Calculated properties

1. interstitial O in amorphous InGaZnO4 of low density (4.75 g/cm³), at a site where it rests at charge 0 as a peroxide ion, with O bonded to Ga at 1.91 Å, In at 2.21 Å, and O bonded to Zn at 2.06 Å, In at 2.22 Å, Fermi level at the conduction band minimum, against ½O2: DFT-r2SCAN (remark: a learned potential made the glass; not checked against measurements, and a related check on crystals missed; one site in one model; a lower form exists) formation energy at charge 0 0.71 eV
2. cyclo-C(CCH2)CCHCHCH adsorbed on the Co/Si-terminated CoSi2(110) surface: r²SCAN+rVV10//rev-vdW-DF2 (remark: the same calculation in rev-vdW-DF2 missed its lab check) energy of formation from CH4(g) and H2(g) 8.30 eV
3. Zr(C2H5)I3 on Al-terminated ZrAl3(110) with the ZrAl₃-type (D0₂₃) structure: RPBE//rev-vdW-DF2 (remark: the same calculation in rev-vdW-DF2 missed its lab check) formation energy relative to Zr(s), CH4(g), HI(g) and H2(g) -3.26 eV
4. O interstitial near the amorphous Al2O3/amorphous In3GaZn2O8 interface, 3.4 Å into the amorphous In3GaZn2O8 from interface 2, bonded to 1 In + 1 O + 1 Zn at charge 0, bonded to 1 In + 2 Zn at charge -2, Fermi level at the VBM of amorphous In3GaZn2O8, against O2 molecules: DFT-HSE06 (remark: one site in one model; the defect moves or rebonds away from this site; not converged with the cell's size; its depth differs with its charge; not checked against measurements) formation energy of the defect with charge q = -2 3.38 eV
5. Al(C2H5) adsorbed on Al-terminated Ni2Al3(10-11): r²SCAN+rVV10//rev-vdW-DF2 (remark: the same calculation in rev-vdW-DF2 missed its lab check) formation energy, ΔE_form, using solid Al, CH4 gas and H2 gas as references 0.82 eV
6. CCHCHCHCHC adsorbed on Ir(100): r²SCAN+rVV10//rev-vdW-DF2 (remark: the same calculation in rev-vdW-DF2 missed its lab check) energy of formation from CH4(g) and H2(g) 5.74 eV
7. N(CH3)2/RuAl(110) with mixed Al/Ru termination: rev-vdW-DF2 (remark: this method missed its lab check) E_form (ref. CH4(g), NH3(g), H2(g)) 1.25 eV
8. near-interface Ga_Si in an a-SiO2/a-InGaZnO4 stack, 1.3 Å into the amorphous SiO2 from interface 1, at a site bonded to 4 O, Fermi level at the VBM of amorphous InGaZnO4, against α-Ga and Si: HISS (remark: one site in one model; a hybrid's energy for a metal is a doubtful reference; not checked against measurements) formation energy of the defect with charge q = +1 4.69 eV, formation energy of the defect with charge q = 0 6.26 eV, formation energy of the defect with charge q = -1 7.17 eV
9. SiHI2 adsorbate on the Si-terminated (011) surface of IrSi (axis setting b < a < c) precovered with 8.3 I atoms per nm², A = 1.57 nm²: optB88-vdW//rev-vdW-DF2 (remark: the same calculation in rev-vdW-DF2 missed its lab check on clean surfaces; the layer rearranges into a higher form than its reference, and a lower one may exist; an adsorbed state may be short-lived) E_form (ref. HI(g), SiH4(g), H2(g)) -0.60 eV, change in adsorption energy relative to the clean surface (positive = weaker binding) 2.78 eV
10. F on O's site in amorphous In-Ga-Zn oxide (In:Ga:Zn = 1:3:2), at an O site originally bonded to Ga at 1.87 Å, Ga at 1.87 Å, Ga at 1.88 Å, Fermi level at the conduction band minimum, against ½F2 and ½O2: DFT-r2SCAN (remark: a learned potential made the glass; not checked against measurements; one site in one model) formation energy at charge +1 -0.08 eV
11. SiH2SiH2 adsorbed on Ni-terminated δ-Ni2Si(100) (axes b < a < c) precovered with 2.9 PF3 per nm², A = 1.05 nm²: rev-vdW-DF2 (remark: this method missed its lab check on clean surfaces; the layer rearranges into a higher form than its reference, and a lower one may exist) energy of formation from SiH4(g) and H2(g) -2.24 eV, change in adsorption energy relative to the clean surface (positive = weaker binding) 0.27 eV
12. Al-vacancy defect near the interface of pseudomorphically strained Al0.5Ga0.5N on GaN(0001), 1.6 Å into the Al0.5Ga0.5N from interface 1, the Ga face, (0001), of GaN against Al0.5Ga0.5N, at a site bonded to 4 N, Fermi level at the VBM of GaN, against fcc Al: DFT-r2SCAN (remark: one site in one model; the defect moves or rebonds away from this site; not checked against measurements) formation energy of the defect with charge q = +3 8.95 eV
13. SiH2Cl adsorbate on tetragonal MoSi2(112) (Si termination) precovered with (CH3)3CN at 2.4 nm⁻², A = 1.65 nm²: r²SCAN+rVV10//rev-vdW-DF2 (remark: the same calculation in rev-vdW-DF2 missed its lab check on clean surfaces) E_form (ref. SiH4(g), HCl(g), H2(g)) -1.44 eV
14. Hf(NH2)Br4/HfN(100) with mixed Hf/N termination: r²SCAN+rVV10//rev-vdW-DF2 (remark: the same calculation in rev-vdW-DF2 missed its lab check) formation energy relative to Hf(s), HBr(g), NH3(g) and H2(g) -12.42 eV
15. near-interface N_O in an a-Al2O3/a-InGaZnO4 stack, 5.2 Å into the amorphous Al2O3 from interface 2, at a site bonded to 3 Al, Fermi level at the VBM of amorphous InGaZnO4, against N2 molecules and O2 molecules: DFT-r2SCAN (remark: one site in one model; not checked against measurements) formation energy of the defect with charge q = 0 5.66 eV, formation energy of the defect with charge q = -1 7.48 eV
16. interstitial O near the interface of SiO2 on the polar faces of 4H-SiC, 2.0 Å into the amorphous SiO2 from interface 2, the C face, (000-1), of 4H-SiC against SiO2, bonded to 1 O + 1 Si at charge 0, bonded to 2 Si at charge -2, Fermi level at the VBM of 4H-SiC, against O2 molecules: DFT-HSE06 (remark: one site in one model; its rebonding leaves an atom further out short of a bond; not converged with the cell's size; its depth differs with its charge; not checked against measurements) formation energy of the defect with charge q = -2 4.80 eV
17. near-interfacial oxygen vacancy in the HfO2/Ge(001) system, 3.5 Å into the amorphous HfO2 from interface 2, the lower (001) face of Ge against HfO2, at a site bonded to 3 Hf, Fermi level at the VBM of Ge, against O2 molecules: DFT-r2SCAN (remark: one site in one model; a lower structure may be missing; not checked against measurements) formation energy of the defect with charge q = +2 2.90 eV
18. H adatom on Si-precovered (10.1 per nm²), Si-terminated PtSi(011) (axes b < a < c), A = 1.58 nm²: r²SCAN+rVV10//rev-vdW-DF2 (remark: the same calculation in rev-vdW-DF2 missed its lab check on clean surfaces) formation energy referenced to gas-phase H2 -0.52 eV, change in adsorption energy relative to the clean surface (positive = weaker binding) 0.30 eV
19. Al(dmap) adsorbed on Al/Cu-terminated η2-CuAl(001) (axes b < c < a), dmap: 1-dimethylamino-2-propoxide: r²SCAN+rVV10//rev-vdW-DF2 (remark: the same calculation in rev-vdW-DF2 missed its lab check) formation energy relative to Al(s), CH4(g), H2O(g), NH3(g) and H2(g) 2.45 eV
20. interstitial F near the interface of amorphous HfO2 on amorphous In3GaZn2O8, 0.6 Å into the amorphous HfO2 from interface 2, bonded to 1 Hf at charge +1, bonded to 2 Hf at charge -1, Fermi level at the VBM of amorphous In3GaZn2O8, against F2 molecules: DFT-HSE06 (remark: one site in one model; not converged with the cell's size; not checked against measurements) formation energy of the defect with charge q = +1 -2.45 eV
21. cyclo[C(CH3)(NCH3)N(CH3)SiH] adsorbate on Ni/Si-terminated NiSi(010), Miller indices for b < a < c: RPBE//rev-vdW-DF2 (remark: the same calculation in rev-vdW-DF2 missed its lab check; some starts fell apart, so it may be short-lived) formation energy referenced to gas-phase CH4, NH3, SiH4 and H2 5.14 eV
22. Rh(C2H4)2(ads) on Rh(100): RPBE//rev-vdW-DF2 (remark: the same calculation in rev-vdW-DF2 missed its lab check) formation energy, ΔE_form, using solid Rh, CH4 gas and H2 gas as references 4.04 eV
23. interstitial hydrogen near the interface between amorphous Al2O3 and monolayer MoS2, 2.4 Å into the amorphous Al2O3 from interface 1, bonded to 1 O at charge +1, bonded to 1 H at charge -1, Fermi level at the VBM of monolayer MoS2, against H2 molecules: HSE06+D3(BJ) (remark: one site in one model; its depth differs with its charge; not checked against measurements) formation energy of the defect with charge q = +1 -2.24 eV
24. Ni(CH2CHCH2)Cp adsorbed on Al/Ni-terminated NiAl(110) precovered with 3.0 (Cp) per nm², A = 1.64 nm²: r²SCAN+rVV10//rev-vdW-DF2 (remark: the same calculation in rev-vdW-DF2 missed its lab check on clean surfaces) ΔEf (ref. gaseous Ni(C3H5)(C5H5)) -0.61 eV
25. CH adsorbed on Si-terminated NbSi2(10-12) precovered with 3.9 Cl per nm², 1.53 nm² cell: optB88-vdW//rev-vdW-DF2 (remark: the same calculation in rev-vdW-DF2 missed its lab check on clean surfaces) energy of formation from CH4(g) and H2(g) 0.54 eV, change in adsorption energy relative to the clean surface (positive = weaker binding) -0.18 eV
26. interstitial O in amorphous In-Ga-Zn oxide (In:Ga:Zn = 1:4:1), at a site where it rests at charge 0 as a peroxide ion, with O bonded to Ga at 1.90 Å, Zn at 2.00 Å, and O bonded to Ga at 2.00 Å, Ga at 2.18 Å, Fermi level at the conduction band minimum, against ½O2: HISS (remark: a learned potential made the glass; not checked against measurements, and a related check on crystals missed; one site in one model; a lower form exists) formation energy at charge -2 -3.07 eV
27. Al(iPr-amd)(CH3) adsorbed on Al/Cu-terminated θ-CuAl2(101), iPr-amd: N,N'-diisopropylacetamidinate: rev-vdW-DF2 (remark: this method missed its lab check) formation energy relative to Al(s), CH4(g), NH3(g) and H2(g) 4.93 eV
28. Mo(PF3)4 adsorbed on Mo/N-terminated β-Mo2N(001): optB88-vdW//rev-vdW-DF2 (remark: the same calculation in rev-vdW-DF2 missed its lab check; some starts fell apart, so it may be short-lived) formation energy relative to Mo(s), HF(g), PH3(g) and H2(g) -10.75 eV
29. atomic H adsorbed on Al-terminated Al3Ta(110) precovered with 15.8 Ta per nm², 1.4 nm² cell: RPBE//rev-vdW-DF2 (remark: the same calculation in rev-vdW-DF2 missed its lab check on clean surfaces) formation energy referenced to gas-phase H2 -1.05 eV, change in adsorption energy relative to the clean surface (positive = weaker binding) -1.19 eV
30. OH adsorbed on Al/Rh-terminated RhAl(110) precovered with 6.9 Al(CH3) per nm², 1.01 nm² cell: rev-vdW-DF2 (remark: this method missed its lab check on clean surfaces; the surface itself rearranges; the layer rearranges into a higher form than its reference, and a lower one may exist; an adsorbed state may be short-lived) energy of formation from H2O(g) and H2(g) -0.03 eV, change in adsorption energy relative to the clean surface (positive = weaker binding) 0.65 eV
31. a Ga vacancy near the interface of Al2SiO5 on GaN(0001), 6.1 Å into the GaN from interface 1, the Ga face, (0001), of GaN against Al2SiO5, at a site bonded to 4 N, Fermi level at the VBM of GaN, against α-Ga: DFT-HSE06 (remark: one site in one model; the defect moves or rebonds away from this site; not converged with the cell's size; a hybrid's energy for a metal is a doubtful reference; not checked against measurements) formation energy of the defect with charge q = +3 4.45 eV
32. SiHI2 adsorbed on Si-terminated MnP-type RhSi(011) (axes b < a < c) precovered with 8.8 Cl per nm², 1.58 nm² cell: rev-vdW-DF2 (remark: this method missed its lab check on clean surfaces) E_form (ref. HI(g), SiH4(g), H2(g)) -2.62 eV